{"compound": "glassy MgAl2O4", "system": "reaction Mg-O + H2O → Mg-OH + H-O of one molecule with one Mg-O bond, at one 2.08 Å bond picked as typical, with the attacked Mg bonded to 5 O, and the leaving O to 1 Al and 3 Mg at angles of 89°, 109° and 128° to the bond", "method": "r2SCAN on r2SCAN+rVV10 geometries", "remark": "barely checked against measurements; a learned potential made the glass; other bonds change too; probably about 0.2 eV too low, to judge by coupled cluster on molecules; the search is unsure in glasses with a metal", "energy of the activated complex relative to the free gas and the bare glass [eV]": 1.43}
{"compound": "diamond cubic elemental silicon", "system": "substitutional N atom adjacent to a substitutional Sn atom (NSi–SnSi), charge 0, spin 1/2, about C3v symmetry, nucleus: Si with 4 Si at 2.35 to 2.36 Å, 7.78 Å from the atom with the most spin, mean of 3 alike", "method": "r2SCAN on HSE06 geometries", "remark": "the isotropic part lacks core polarization", "²⁹Si Fermi contact term [MHz]": -7.66, "anisotropic ²⁹Si hyperfine constant b (A∥ = a + 2b) [MHz]": -0.66}
{"compound": "ZrO2 etching by aqueous HF2⁻ plus NH4⁺ (cluster Zr(OH)3-OZr(OH)3, Zr-O bond broken)", "system": "3 further explicit waters, etchant at 1 mol/L, its parts already together, a path on which the metal first binds the new group", "method": "B3LYP-D4/C-PCM", "remark": "this method missed its lab check; rough, as its top isn't a saddle; the metal has fewer neighbors than in many solids, so may react far more easily than its film; the metal may hold too few waters; ωB97M-V's barriers on metals are below measured ones; forms with a further bridge, which can be much lower, were left out", "free energy rise between the two structures that determine the ωB97M-V barrier (25 °C) [kJ mol⁻¹]": 48.0}
{"compound": "gaseous NbCl5(AsH3)", "system": "name: (arsine)pentachloroniobium", "method": "PBE0-D3(BJ)//ωB97X-D3(BJ)", "remark": "not checked against measurements; DFT may falsely share the charge between the ion's pieces", "adiabatic ionisation energy (cation relaxes to weakly associated fragments) [eV]": 9.06}
{"compound": "TiO2 (rutile phase, 8-f.u. supercell, 1 Ti replaced with Hf)", "system": "(101) film clamped to the lattice of IrO2, space group P-1", "method": "r2SCAN+rVV10", "remark": "not checked against measurements; for one orientation of the dopants", "O weight at the valence band maximum (VBM)": 0.98, "Ti contribution to the conduction band minimum": 0.94}
{"compound": "(Sc,Ta)-codoped Hf0.5Zr0.5O2 in the non-polar Pbcn phase, with Sc on 12.5% and Ta on 12.5% of cation sites", "system": "stress-free, one quasi-random Hf12Zr12Sc4Ta4O64 cell", "method": "r2SCAN+rVV10", "remark": "not checked against measurements", "theoretical bandgap energy (counting any defect levels) [eV]": 4.63}
{"compound": "GaN (P63mc) with Sn on 2.08% of the Ga sites (9.2×10²⁰ cm⁻³)", "system": "periodic array of neutral dopants, at the undoped r2SCAN lattice", "method": "r2SCAN meta-GGA", "remark": "the same calculation in HSE06 missed its lab check", "spin-orbit-induced relative change in m*_opt of the undoped host at equivalent rigid-band electron doping [%]": 0.0}
{"compound": "hydroxylated (101) face of α-cristobalite (SiO2) bearing 4.9 Q³ silanols per nm²", "system": "etch step (*O)2HfF2 + HCl(g) → (*O)HfClF2···*OH (HCl adding across the Hf-O back bond; once the site has reacted with 1 HF; Hf in place of the reacting Si atom; the site also has a dative bond to *OH), 1.63 nm² cell", "method": "transition-state theory on RPBE//r2SCAN+rVV10", "remark": "r2SCAN+rVV10 missed its lab check on barriers", "log10(r/s⁻¹) for barrier crossing per vacant site from the gas at 1 Torr and 250 °C": 0.1, "log10(r/s⁻¹) for barrier crossing per vacant site from the gas at 1 Torr and 600 °C": 1.2}
{"compound": "3C-carborundum", "space_group": "F-43m, no. 216", "system": "Ni-for-C substitution (NiC), neutral", "method": "r2SCAN meta-GGA", "minimum principal value of the onsite force-constant tensor Φii of the nickel atom [eV/Å²]": 13.4, "intermediate principal on-site spring constant k_mid of nickel [eV/Å²]": 18.6, "maximum principal value of the onsite force-constant tensor Φii of the nickel atom [eV/Å²]": 32.3}
{"compound": "BaAg2", "space_group": "P6/mmm, no. 191", "system": "r2SCAN structure", "method": "r2SCAN + spin-orbit coupling + Boltzmann transport with a constant mean free path", "remark": "not checked against measurements", "transverse ordinary magnetoresistance Δρ/ρ0 (three-axis mean, B × mean free path = 100 T·nm) [%]": 1.1, "transverse ordinary magnetoresistance Δρ/ρ0 (three-axis mean, B × mean free path = 1000 T·nm) [%]": 44, "orbital magnetoresistance with field parallel to current (average of three axes, B times mean free path = 100 T nm) [%]": 0.68, "orbital magnetoresistance with field parallel to current (average of three axes, B times mean free path = 1000 T nm) [%]": 13}
{"compound": "gas-phase ion-pair formation e⁻ + 4-CF3C6H4NH2 → C7H4F3⁺ (SMILES FC(F)(F)c1cc[c]cc1) + NH2⁻ + e⁻", "system": "parent molecule: 4-(trifluoromethyl)aniline", "method": "r2SCAN-D4//ωB97X-D3(BJ)", "remark": "not checked against measurements", "0 K thermochemical threshold energy [eV]": 12.44}
{"compound": "gas-phase ligand exchange Ni(CH2CHCH2)Cp + Zn(C2H5)2 → Ni(C2H5)Cp + Zn(CH2CHCH2)(C2H5)", "method": "ωB97X-D3(BJ)", "ΔrS(298 K, 1 bar) [J/(mol K)]": 16.1, "zero-point energy correction to the reaction enthalpy [kJ mol⁻¹]": -5.2}
{"compound": "diffusion of the Si vacancy in bulk B20 CoSi", "method": "r2SCAN meta-GGA", "remark": "this method missed its lab check; not relaxed in its magnetic state", "migration energy barrier [eV]": 1.07}
{"compound": "wurtzite AlN with Zn on 16.7% of the cation sites and Si on 16.7% of the cation sites", "system": "stress-free, one quasi-random Al32Zn8Si8N48 cell, single domain", "method": "r2SCAN+rVV10", "remark": "this method missed its lab check", "d33 [pm/V]": 4.1, "d31 [pm/V]": -1.8, "d15 [pm/V]": -2.8, "effective piezoelectric coefficient d33,f of a clamped film along c [pm/V]": 3.07}
{"compound": "a single Ir adatom at a close-packed step of Cu(100)", "method": "RPBE", "remark": "the adatom is metastable, as it's lower once it enters or rearranges the surface", "E(step foot) − E(terrace) [eV]": -0.482}
{"compound": "amorphous multicomponent oxide with In, Ga and Zn cations in a mole ratio of 1:1:4", "system": "O atom (bonded to 1 Ga and 3 Zn; 3.76 Å from the defect) at an O vacancy (charge +2; the missing O was bonded to 1 In and 3 Zn; nearest metals In at 1.6 Å, Zn at 2.5 Å, Zn at 2.5 Å, Zn at 2.7 Å and Ga at 3.0 Å)", "method": "r2SCAN meta-GGA", "remark": "not checked against measurements; a learned potential made the glass; without the cell's charged background, about 0.2 eV higher per unit of positive charge; with the core hole its sign may differ", "initial-state contribution to the O 1s binding energy shift from the average over O atoms in the defect-free film [eV]": 0.20, "O 1s binding energy shift in the initial-state approximation, relative to the same atom without the defect [eV]": 0.00}
{"compound": "monoclinic P21/c HfO2 with 3.12% cation-site Be doping and 1.56% of O sites vacant for charge compensation", "system": "clamped to the polar phase's (001) plane at 0% biaxial strain, in its own lowest orientation, one quasi-random Hf31BeO63 cell", "method": "r2SCAN+rVV10", "density [g/cc]": 9.966, "effective phonon frequency of the polar modes [cm^-1]": 346}
{"compound": "neutral Sr atom interacting with a neutral I atom in vacuum", "system": "lowest electronic state found, spin-unrestricted", "method": "scalar-relativistic Hartree-Fock", "remark": "unlike r2SCAN's", "Nα − Nβ at R = 0.6 Å": 3}
{"compound": "gas-phase reaction Ru(dmap)3 + H2O → Ru(OH)(dmap)2 + Hdmap", "system": "dmap: 1-dimethylamino-2-propoxo", "method": "ωB97M(2)//PBE0-D3(BJ)", "remark": "not checked against measurements; the saddle lies below the separated products; the reactants first form a complex; the barrier from the reactants' complex may be much higher", "one-step activation enthalpy at 298 K relative to the separated reactants [kJ mol⁻¹]": -9.4}
{"compound": "the fcc Rh(111) / D022 Al3Nb(112) junction", "system": "listed from the bottom up, matched at 13:3 surface cells, strained by up to 2.4%, each crystal's close-packed rows turned from the last one's by 21°", "method": "r2SCAN meta-GGA", "remark": "this method missed its lab check; an idealized interface; it has moments that may be an artifact", "work of adhesion between the lower Rh and the upper Al3Nb [J/m2]": 4.20}
{"compound": "gaseous In(NCO)", "system": "name: (isocyanato)indium", "method": "ωB97X-D3(BJ)", "In Hirshfeld charge [e]": 0.46, "Hirshfeld charge on the isocyanato ligand [e]": -0.45}
{"compound": "Li3In2", "space_group": "R-3m, no. 166", "system": "r2SCAN structure", "method": "LAK + Boltzmann transport with a constant mean free path", "remark": "the same calculation in r2SCAN missed its lab check", "ordinary Hall coefficient for B ∥ a and ωcτ ≪ 1 at 295 K (RH < 0 for electrons) [×10⁻¹⁰ m³/C]": 2.63, "295 K low-field ordinary Hall coefficient (B along c, electrons negative, holes positive) [×10⁻¹⁰ m³/C]": 5.70, "ordinary ⟨RH⟩ (295 K, B → 0, orientation average) [×10⁻¹⁰ m³/C]": 3.65}
{"compound": "tetragonal (P42/nmc) HfO2 with uncompensated vacancies on 1.56% of the O sites", "system": "clamped to the polar phase's (111) plane at +2% biaxial strain, in its own lowest orientation, Hf32O63 cell", "method": "r2SCAN+rVV10", "remark": "the tetragonal cell is distorted, and is tetragonal only on average", "volume per cation [Å³]": 33.44, "mean in-plane stress (tensile positive) [GPa]": 0.8}
{"compound": "polar orthorhombic (Pca21) ZrO2 with Te on 6.25% of the cation sites", "system": "stress-free, one quasi-random Zr30Te2O64 cell, uniform polarization reversal with oxygen crossing the cation planes, through Pbcm", "method": "HSE06 on r2SCAN+rVV10 geometries", "theoretical bandgap energy (at the transition state) [eV]": 4.50}
{"compound": "the third intermediate in the aqueous cleavage of the Si-N bond of Si(OH)3-NHSi(CH3)3 (a cluster model of SiCN) by F⁻", "system": "3 further explicit waters, etchant at 1 mol/L, associative path; at this point: adduct", "method": "ωB97M-V/SMD//B3LYP-D4", "Si(central)–N(leaving) Wiberg index": 0.37, "IAO charge on the central Si atom [e]": 1.85, "partial charge on the leaving nitrogen from intrinsic atomic orbital analysis [e]": -0.93, "Wiberg bond index of the newly formed Si–F bond": 0.48}
{"compound": "gas-phase reaction MoCl5 + SiH(OSiH3)3 → Mo(Si(OSiH3)3)Cl4 + HCl", "system": "second reactant: a molecular model of a hydride; surface modeled: silica", "method": "ωB97X-D3(BJ)", "remark": "the new group bends back onto the metal, which a surface may not allow", "ΔrS(298 K, 1 bar) [J/(mol K)]": -51.2, "zero-point energy correction to the reaction enthalpy [kJ mol⁻¹]": -3.4}
{"compound": "an O vacancy in amorphous InGaZnO4 of low density (4.75 g/cm³)", "system": "168-atom sample no. 1", "method": "HSE06 (relaxed in HSE06)", "remark": "a learned potential made the glass; not checked against measurements", "percolation barrier for migration, referenced to the deepest site, charge +2 [eV]": 1.53}
{"compound": "single Ta_Mo defect on a site 4.0 Å under the stepped (321) surface of Mo", "method": "RPBE on rescaled rev-vdW-DF2 geometries", "remark": "the same calculation in rev-vdW-DF2 missed its lab check on pure metals", "formation energy of substitutional Ta on the Mo site (referenced to the elemental solids) [eV]": -0.49}
{"compound": "amorphous Si3N4 film surface with NH2 and NH site densities of 4.3 and 4.3 nm⁻², respectively", "system": "reaction PH3 → PH2* + H* (with the H going to the surface's N, opening one of the surface's Si-N bonds), 1.16 nm² cell, gas at 10 Pa", "method": "transition-state theory on rev-vdW-DF2//r2SCAN+rVV10", "remark": "this method missed its lab check on sticking probabilities; an unconfirmed saddle; its edge-sharing tetrahedra may be unusually reactive; one patch of a glass that a learned potential made; the product can fall back, so it assumes a further step that takes 1 s; the saddle may be that of another motion; the slab has a lower form; with estimated vibrations", "log10(r_net / s⁻¹) per site at 150 °C, competing reactions neglected": -13.2, "log10(r_net / s⁻¹) per site at 250 °C, competing reactions neglected": -12.9, "log10(r_net / s⁻¹) per site at 350 °C, competing reactions neglected": -12.6, "log10(r_net / s⁻¹) per site at 450 °C, competing reactions neglected": -12.4}
{"compound": "bare W(110)", "system": "F atom (bonded to Si, and to W of the surface; F-Si 1.84 Å, F-surface W 2.12 Å; one of 2 alike) of intact adsorbed SiF4, coverage 0.88 per nm²", "method": "r2SCAN on r2SCAN+rVV10 geometries", "remark": "partly dissociated, with a bond stretched by over 18%; at best metastable, as a reacted form is lower", "F Bader charge (ground state) [e]": -0.82, "final-state partial charge on F from Bader analysis, including the charge of the core hole [e]": -0.10, "core-hole-induced increase in the adsorbate's Bader electron count (overestimates CT)": 0.50}
{"compound": "the reaction Ni(dmap)* → Ni(CH3N(CH2)CH2CH(CH3)O)* + H* on Ni-terminated δ-Ni2Si(100) (axes b < a < c)", "system": "dmap: 1-dimethylamino-2-propoxide", "method": "rev-vdW-DF2", "remark": "this method puts whole depositions too far uphill", "reaction energy with each species adsorbed separately [eV]": 0.55}
{"compound": "gas-phase reaction TaF4(NHMe) → TaHF4 + HN=CH2", "method": "ωB97M-V//PBE0-D3(BJ)", "remark": "not checked against measurements", "molar enthalpy of reaction, Δ_rH_m, at 298 K [kJ mol⁻¹]": 229.4, "reaction Gibbs free energy at 298 K and 1 bar [kJ mol⁻¹]": 182, "reaction Gibbs free energy at 500 K and 1 bar [kJ mol⁻¹]": 149, "reaction Gibbs free energy at 700 K and 1 bar [kJ mol⁻¹]": 117}